(0001) surface of β-Si₃N₄ with OH and NH coverages of 6.0 and 6.0 nm⁻², surface O atom (bonded to Si, and to Hf of the adsorbate; accepting an H bond from N; level with the adsorbate-free surface's top heavy atom) beside intact adsorbed HfCl4, coverage 0.67 per nm² by r²SCAN on r²SCAN+rVV10 geometries (remark: the surface is metastable, as it has a lower form; a bond of the surface opens) -> Bader charge of O (ground state) -1.47 e, Bader charge of O (with the core hole, counting its charge) -0.86 e
non-crystalline Ta₂O₅ with 4.7 surface OH groups per square nanometer, bis(ethylbenzene)molybdenum adsorbed, 1.27 nm² cell by optB88-vdW//r²SCAN+rVV10 (remark: not checked against measurements; crowded by its periodic images; one patch of a glass that a learned potential made; the slab has a lower form) -> molecular adsorption energy (negative if bound) -1.58 eV
hydroxylated monoclinic ZrO₂(-111) facet bearing 4.5 bridging OH groups per square nanometer, reaction O-H* + Ru(tmm)(CO)3 → O-Ru(CO)3(tmm·H)* (Ru(tmm)(CO)3 = tricarbonyl(trimethylenemethane)ruthenium) at a full inhibitor layer of aniline (bound by aniline + OH* → C6H6N* + H2O; 2.3 per nm²), less one molecule per cell,, 1.33 nm² cell by HSE06-D3(BJ)//r²SCAN+rVV10 (remark: not checked against measurements; other bonds change too) -> transition-state energy (relative to the separated reactants) -0.03 eV, activation barrier (from the adsorbed state) 1.07 eV, shift of the transition-state energy by the inhibitor (inhibited less uninhibited surface, each at its best site) -0.22 eV, reaction energy (from the separated reactants to the adsorbed products) -0.18 eV
non-crystalline Al₂O₃ carrying 7.2 OH per nm² of surface, C atom (in C6H19AlN3; bonded to 3 H and N; C-N 1.48 Å; one of 2 alike) of reacted Al(NMe2)3 (turned into C6H19AlN3 (with H from the slab, on Al and O)), coverage 0.90 per nm² by HSE06 ΔSCF on r²SCAN+rVV10 geometries (remark: its lab check passed, but had no case like this; one small patch, and a learned potential made the glass; the surface is metastable, as it has a lower form; other products may be lower) -> core-level C 1s binding energy (from the vacuum level of the adsorbate-free surface, calibrated to one measured line) 291.93 eV